DFT results

Crystal; Space group; System; Functional; Result
Sc4N2Se3; C2/m; O substituting for N, 1 in 6; HSE; ΔE_sub -2.67 eV
Pd2Zn5; P4/mbm; (100) surface, 13.1 Å film; HSE; calculated bandgap energy 0.00 eV